DFT results

With GGA-PBEsol, we obtain for Hf substituting for Ta in TaNb2Rh3 (space group P4/mmm) (1 in 4) a ΔE_sub of -0.18 eV. Calculations on a Sn_{Al} center (9-fold site) in intermetallic La3NiAl5 (space group P31m, no. 157) (substitution level 1/15) with r²SCAN yield a lattice parameter a of 7.299 Å, a c of 4.534 Å, a ⟨d⟩ from the doped site to its 9 NNs of 3.142 Å and a change in cell volume per atom of 1.313 %. Calculations on a Br_{Cl}× center in a sheet of Bi2O2ClBr (in-plane strain εxx = εyy = -2%, 24 atoms per cell, elemental reference states) with SevenNet-0 (machine-learned potential) yield an energy of formation of 0.33 eV. With r²SCAN, we obtain for Pt substituting for Al in Mo3Al2C (space group P4132) (12.5% Pt) (remark: doubtful: the cells may differ in a second way, such as a distortion that only some of them made, so their differences needn't come from the stated change) a lattice parameter a of 6.859 Å, a ⟨d⟩ from the doped site to its 12 NNs of 2.819 Å and a change in cell volume per atom of 0.270 %. With HSEsol, we obtain for a H_{i}× center in intermetallic Mg10LaPd2 (space group P-1, no. 2) (supercell of 26 atoms) an average DOS within approximately ±0.4 eV of the Fermi level of 0.404 states/eV per atom. With AM05, we obtain for Ta substituting for Zn in wurtzite ZnS (space group P63mc) (1 in 18) (remark: doubtful: it includes the strain energy of another functional's geometry) a ΔE_sub of 3.63 eV. With HSE06, we obtain for a neutral Cd vacancy in MgCdZnSe3 (space group Imm2) (30-atom cell) a calculated widest band gap in the vicinity of the Fermi level of 1.893 eV, a total magnetization of the cell of 2 μB and a largest on-site spin moment of 0.233 μB. Calculations on Cd4HgSeTe4 (100) (space group Imm2, no. 44) (thickness t = 9.1 Å) with HSE12 yield a calculated smallest direct gap of 2.208 eV. With r²SCAN+D3(BJ)-ATM, we obtain for a (001)-oriented surface of Sc5S2 (scandium sulfide) (space group C2/c, no. 15) (thickness t = 15.5 Å) an average DOS within approximately ±0.2 eV of the Fermi level of 1.032 states/eV per atom. Calculations on a Si_{P} center (site 4 of 5) in In4Al2NP5 (space group Pm, no. 6) (substitution level 1/10) with SCAN+rVV10 (remark: doubtful: the moment doesn't fit the electron count, so bands are partly filled on this k-mesh) yield a total magnetization of the cell of 0.704 μB and a largest on-site spin moment of 0.126 μB. With r²SCAN+rVV10, we obtain for intermetallic Sc4PtNi2Au (11-20) (space group R-3m, no. 166) (thickness t = 11.4 Å) a workfunction of 3.64 eV. Calculations on Ru substituting for In in CuAu-ordered CuInS2 (space group P-4m2) (1 in 8) with GGA-PBEsol (remark: doubtful) yield a total magnetization of the cell of 0.407 μB and a largest on-site spin moment of 0.188 μB.